Computed values

Formula; Space group; Case; Theory; Remark; Result
glassy Ga2O3; -; "Ga atom (neighbours O at 1.81, 1.85, 1.88 and 1.89 Å; nearest metal Ga at 3.00 Å; 2.45 Å from the defect) at an O vacancy (charge +2; the missing O was bonded to 2 Ga; nearest metals Ga at 2.4 Å, Ga at 2.7 Å, Ga at 3.0 Å, Ga at 3.3 Å and Ga at 3.5 Å)"; LAK ΔSCF on r2SCAN geometries; "not checked against measurements; a learned potential made the glass; without the cell's charged background, about 0.2 eV higher per unit of positive charge"; Ga 2p core-level binding energy shift relative to the Ga average in the defect-free film 0.79 eV
gas-phase reaction Hf(CH3O)(MeCp)2(CH3) + cyclo[NHSiH2NHSiH2] → Hf(NHSiH2NHSiH2OCH3)(MeCp)2(CH3); -; "second reactant: a molecular model of a silazane ring of two Si; surface modeled: silicon nitride"; ωB97X-D3(BJ); a structure keeps a stray imaginary mode; "entropy of reaction at 298 K and 1 bar -196.4 J/(mol K); zero-point energy difference (products minus reactants) 10.6 kJ mol⁻¹"
(100)-(2×1) Si0.5Ge0.5 with a single Cl on each dimer atom, after trading 6.5 Cl per nm² for F; -; cell area 1.23 nm²; r2SCAN+rVV10; "a rebuilt layer, which a real surface needn't reach; from a provisional projection; one random arrangement of the alloy"; "F-Si ICOHP (avg.), added F attached to 1 Si -8.28 eV; mean ICOBI per F–Si bond, added F with 1 Si neighbors 0.66"
vacuum-separated Hf0.5Zr0.5O2 (010) slab containing 6 cation planes and constructed from the nonpolar orthorhombic structure (space group Pbcn); -; cations ordered in alternating Hf and Zr planes, 2 H2O added to each face of the 26 Å² surface cell, Miller indices for a 4.9 × 5.7 × 5.2 Å cell; r2SCAN on r2SCAN+rVV10 geometries; not checked against measurements; relative energy of the parent bulk polymorph, referenced to bulk monoclinic P21/c 107.4 meV per cation
amorphous SiO2 surface bearing 4.1 OH groups per nm²; -; "reaction O-H* + MoCp2H2 → O-MoH(C5H5)2* + H2 (MoCp2H2 = bis(cyclopentadienyl)dihydridomolybdenum) at a full inhibitor layer of bis(dimethylamino)dimethylsilane (bound by SiMe2(NMe2)2 + H* → SiC4H12N* + C2H7N; 2.1 per nm²), A = 1.45 nm², P = 10 Pa"; transition-state theory on rev-vdW-DF2//r2SCAN+rVV10; "not checked against measurements; a spectator ligand has slipped on or left its metal; an unconfirmed saddle; one patch of a glass that a learned potential made; the separated products may be too high; the slab has a lower form; with estimated vibrations"; "log10 of the site-normalized net reaction rate in s⁻¹ at 150 °C, with competing channels neglected -28.3; log10 of the site-normalized net reaction rate in s⁻¹ at 250 °C, with competing channels neglected -23.0; log10 of the site-normalized net reaction rate in s⁻¹ at 350 °C, with competing channels neglected -19.3"
single Rh adatom at a B-type step on Rh(111) with 50% Cu in the edge row, at every other site; -; -; transition-state theory on r2SCAN+rVV10 with PBEsol's prefactor; "this method missed its lab check on barriers; the adatom is metastable, as it's lower once it enters or rearranges the surface; the slab's magnetism may be an artefact; the added element's arrangement is assumed"; "downhill hop rate across the step edge, per path, 25 °C 0.00022 s⁻¹; downhill hop rate across the step edge, per path, 100 °C 0.35 s⁻¹; downhill hop rate across the step edge, per path, 250 °C 1600 s⁻¹; downhill hop rate across the step edge, per path, 400 °C 170000 s⁻¹"
low-density non-crystalline InGaZnO4 (mass density 5.24 g/cm³); -; "O atom (neighbours Ga at 1.84 Å (which has 4 O), Zn at 1.91 Å (4 O), Zn at 2.01 Å (3 O); 3.02 Å from the defect) at interstitial H (charge -1; as H on metal; nearest metals Zn at 1.7 Å, Zn at 1.8 Å, Ga at 3.3 Å, In at 3.5 Å and In at 3.6 Å)"; r2SCAN ΔSCF; "not checked against measurements; a learned potential made the glass; usually not the lowest form at this charge; includes a lasting rearrangement of the glass; without the cell's charged background, about 0.2 eV higher per unit of positive charge"; O 1s core-level binding energy shift relative to the O average in the defect-free film 0.22 eV
isolated Cu adatom on Co(0001) with 25% Pt in the top layer; -; -; r2SCAN+rVV10; "not checked against measurements; the added element's arrangement is assumed"; minimum activation energy for surface diffusion by hopping 0.203 eV
BN; F-43m; interstitial B, charge +1, atom: B with 1 B at 1.43 Å and 2 N at 1.43 Å, part of the defect; HSE06 ΔSCF on r2SCAN geometries; such values missed their lab check, which had only other elements; binding-energy shift of the B 1s photoemission peak from its position in the defect-free material -0.76 eV
gas-phase dissociative ionization e⁻ + ZrCl3(OMe) → ZrCl3 + OCH3⁺ (rearranged) + 2 e⁻; -; -; PBE0-D3(BJ)//ωB97X-D3(BJ); not checked against measurements; thermodynamic energy threshold E_thr at 0 K 12.19 eV
α-PbO2-structured TiO2 with 1 Gd_Ti and 1 Ta_Ti substitutions in 8 formula units; -; energetically preferred among sampled configurations, mechanically free; r2SCAN+rVV10; "this method missed its lab check; the α-PbO2-type cell is partly reconstructed; these methods wrongly put other TiO2 phases below rutile; the α-PbO2-type cell's phonons weren't tested"; energy relative to rutile -119.2 meV per formula unit
V_O + 2 H near the a-HfO2/a-InGaZn4O7 interface; -; within non-crystalline HfO2, 5.4 Å from interface no. 1; HISS; "one site in one model; the defect moves or rebonds away from this site; a lower structure may be missing; not checked against measurements"; E_bind(2 H) referenced to free atoms, positive for binding, q = +2 for both initial and final states 4.34 eV
Si3H8/MoSi2(112) adsorption system (tetragonal phase, Si-terminated, 16.9 Si/nm² preadsorbed); -; A = 1.24 nm²; rev-vdW-DF2; "the surface itself rearranges; the layer rearranges into a lower form than its reference; the layer has a lower arrangement that the search missed"; "length of the longest Si-H bond within the adsorbed species 1.50 Å; d_Si–Si of the adsorbed species 2.35 Å"
H/Si(110) (H-capped everywhere but the reacting site); -; band of the antisymmetric deformation of GeH3 bonded to Ge (2 modes per cell) at the reacting site before the step GeH3* → GeH* + H2(g) (at two bonded surface atoms (Ge-GeH3 and Ge-H)), simulation cell of 1.3 nm²; r2SCAN+rVV10; "not checked against measurements; this method's intensities are noisy on Si and Ge, and weak ones by twofold or more"; per-cell infrared absorption intensity for light polarized normal to the surface 1.6 km/mol
amorphous InGaZnO_x (In/Ga/Zn molar ratio 10/1/1); -; "O atom (bonded to 2 In, 1 Ga and 1 Zn; 2.43 Å from the defect) at interstitial H (charge -1; as H on metal; nearest metals In at 1.9 Å, In at 1.9 Å, In at 2.4 Å, Zn at 2.7 Å and In at 3.0 Å)"; r²SCAN; "not checked against measurements; a learned potential made the glass; usually not the lowest form at this charge; without the cell's charged background, about 0.2 eV higher per unit of positive charge; with the core hole its sign may differ"; "O 1s XPS binding energy shift (initial-state approximation) referenced to the mean of all O sites in the defect-free film 0.53 eV; initial-state O 1s core-level shift (CLS) from the same atom's binding energy in the pristine structure 0.12 eV"
single NbOBr2 sheet adopting the NbOI2 crystal structure; -; in a form that is antipolar, with alternate rows of cells reversed, on the polar form's lattice; r²SCAN; not checked against measurements; energy referenced to the polar configuration 0.9 meV per 8-atom cell
reaction of H3PO4 with Ga(OH)2(H2O)–AsH2 (model compound for GaAs) that cleaves the Ga–As linkage in aqueous solution; -; 1 further explicit water, etchant at 1 mol/L, a path on which the metal first binds the new group; r2SCAN-D4/SMD//B3LYP-D4; "this method missed its lab check; the change with temperature is unreliable; the metal has fewer neighbors than in many solids, so may react far more easily than its film; the metal may hold too few waters; ωB97M-V's barriers on metals are below measured ones"; "log10 of the reaction rate per bond in 1/s from the Eyring equation at 80 °C with 1 M etchant 5.1; log10 of the reaction rate per bond in 1/s from the Eyring equation at 160 °C with 1 M etchant 6.7"
gas-phase dissociation TaCl5(NMe3)⁺ (in loosely held pieces) → TaCl5 + NMe3⁺; -; -; ωB97M-V//ωB97X-D3(BJ); not checked against measurements; ΔE of dissociation at 0 K 0.41 eV
gas-phase reaction In(allyl)3 → In(allyl)2 + allyl; -; -; a collision-limit estimate on PBE0-D3(BJ); not checked against measurements; "log10 of an upper bound on the high-pressure rate constant in s⁻¹ at 200 °C 0.7; log10 of an upper bound on the high-pressure rate constant in s⁻¹ at 300 °C 4.0; log10 of an upper bound on the high-pressure rate constant in s⁻¹ at 400 °C 6.4"
SiH2* → SiH* + H* on Ni/Si-terminated NiSi(111); -; -; RPBE//rev-vdW-DF2; "the saddle has no imaginary mode on a rigid slab; the surface itself rearranges"; forward barrier E_a,fwd, referenced to the adsorbed reactant 0.34 eV
CaCu2Ge2; I4/mmm, tetragonal; structure optimized with r2SCAN; LAK + Boltzmann transport with a constant mean free path; not checked against measurements; "transverse orbital magnetoresistance ratio averaged over three axes for field times mean free path of 100 T nm 0.57 %; transverse orbital magnetoresistance ratio averaged over three axes for field times mean free path of 1000 T nm 21 %; longitudinal orbital MR (three-axis average, field × mean free path = 100 T nm) 0.20 %; longitudinal orbital MR (three-axis average, field × mean free path = 1000 T nm) 8.3 %"
amorphous InGaZnO_x (In/Ga/Zn molar ratio 2/3/1); -; "O atom (bonded to 1 In and 2 Ga; 2.84 Å from the defect) at an O vacancy holding one H (charge +1; as H on metal; the missing O was bonded to 2 In, 1 Ga and 1 Zn; nearest metals Ga at 1.8 Å, In at 2.1 Å, Zn at 2.5 Å, In at 2.5 Å and In at 3.6 Å)"; r²SCAN; "not checked against measurements; a learned potential made the glass; without the cell's charged background, about 0.2 eV higher per unit of positive charge; with the core hole its sign may differ"; "O 1s XPS binding energy shift (initial-state approximation) referenced to the mean of all O sites in the defect-free film 0.70 eV; initial-state O 1s core-level shift (CLS) from the same atom's binding energy in the pristine structure 0.16 eV"
amorphous MoO3 with an OH density of 4.1 nm⁻², as a model of native Mo oxide; -; "HfCl4 adsorbed on a full inhibitor layer of (dimethylamino)trimethylsilane (bound by SiMe3(NMe2) + H* → SiC3H9* + C2H7N; 2.7 per nm²), less one molecule per cell,, A = 1.46 nm², P = 10 Pa"; transition-state theory on optB88-vdW//r2SCAN+rVV10; "not checked against measurements; one patch of a glass that a learned potential made; with estimated vibrations"; log10(equilibrium coverage) of the molecularly adsorbed species at 250 °C, as a fraction of sites and with reactions neglected -1.2
the transition state of the gas-phase protolysis MoH2Cp2 + CH3OH → MoH2(CH3O)Cp + CpH; -; singlet path; ωB97X-D3(BJ); -; "magnitude of the imaginary vibrational frequency 1271 cm-1; Hirshfeld charge of the first reactant fragment 0.09 e"
HfCl4 adsorbed on bare wurtzite-phase ZnO(10-10); -; intact molecule, surface coverage 0.75 nm^-2; HSE06-D3//r2SCAN+rVV10; not checked against measurements; energy of adsorption, negative when adsorption is favorable -4.24 eV
bare W(110); -; "MoCl5 adsorbed on a full inhibitor layer of methanesulfonic acid (bound by MeSO3H → CH3SO3* + ½ H2; 6.1 per nm²), 1.48 nm² cell, gas at 10 Pa"; transition-state theory on optB88-vdW//r2SCAN+rVV10; "not checked against measurements; each molecule is taken to wait as the bound ion; the adsorbed precursor is ionized, so this holds only at about one per cell; with estimated vibrations"; log10(equilibrium coverage) of the molecularly adsorbed species at 400 °C, as a fraction of sites and with reactions neglected -0.2
clean molybdenum (110) surface; -; "MoCl5 adsorbed on a full inhibitor layer of butanethiol (bound by BuSH → C4H9S* + ½ H2; 5.9 per nm²), supercell area of 1.54 nm²"; optB88-vdW//r2SCAN+rVV10; "not checked against measurements; it binds more strongly between the inhibitors; the adsorbed precursor is ionized, so this holds only at about one per cell"; adsorption energy of the intact molecule, negative when bound -1.53 eV
perovskite SrTiO3 supercell of 8 formula units with 1 Ti replaced by Al and another 1 by Ta; -; lowest-energy configuration found, zero stress, space group Pm; r2SCAN+rVV10; not checked against measurements; "effective number of nearest neighbors around Ti 5.9; largest Ti displacement magnitude u_max from ideal positions 0.08 Å; mean tantalum–ligand distance 1.971 Å; length of the shortest bond to any tantalum atom 1.964 Å; effective number of nearest neighbors around Ta 6; largest Ta displacement magnitude u_max from ideal positions 0.01 Å"
amorphous HfO2 with 6.7 OH per nm², then modified (OH replaced by F: 0.8 per nm²); -; recoil ejection of HfF from the surface, surface-normal impulse toward the vacuum on all of HfF, linked to the slab by 6 Hf–O bonds, its Hf located 1.67 Å below the uppermost atom, 1.19 nm² cell at 0 K; r²SCAN; a learned potential made the glass; "mean length of its Hf-O bonds to the surface (before the kick) 2.17 Å; Hf-F bond length within the group (before the kick) 1.97 Å; initial net Bader charge of the group 1.93 e; q(Hf) of the kicked atom (Bader partitioning, before recoil) 2.67 e; average Bader charge on the bonded O neighbours prior to recoil -1.32 e"
TiN(111) surface with a full O monolayer at bulk-continuation N sites, one in three O present as O-H; -; MoOCl4 adsorbed, supercell area of 0.93 nm²; transition-state theory on r2SCAN+rVV10; "not checked against measurements; includes a rearrangement of the surface"; "Arrhenius activation energy of molecular desorption at 250 °C 1.92 eV; log10(A_des / s⁻¹) for molecular desorption at 250 °C 18.1; 150 °C rate constant for desorption as the intact molecule, as log10(k/s⁻¹) -4.7; 250 °C rate constant for desorption as the intact molecule, as log10(k/s⁻¹) -0.3; 350 °C rate constant for desorption as the intact molecule, as log10(k/s⁻¹) 2.6; 450 °C rate constant for desorption as the intact molecule, as log10(k/s⁻¹) 4.8"
C_Si in RhSi(011) (MnP type, Si termination, depth 2.6 Å); -; b < a < c setting; RPBE on rescaled rev-vdW-DF2 geometries; the same calculation in rev-vdW-DF2 missed its lab check on pure metals; "ΔE_f(C_Si) vs. CH4(g) − 2 H2(g) and solid Si 4.91 eV; ΔE_seg (this site minus the equivalent site at 4.2 Å depth) -0.40 eV"
Cu2O(100) with 5.6 bridging OH/nm² (model of native copper oxide); -; "reaction C4H9S* + H2 → BuSH + H* at a full inhibitor layer of butanethiol (bound by BuSH + OH* → C4H9S* + H2O; 5.6 per nm²), supercell area of 1.43 nm²"; r2SCAN+rVV10; -; QTAIM charge of the reacting S atom at the transition state -0.31 e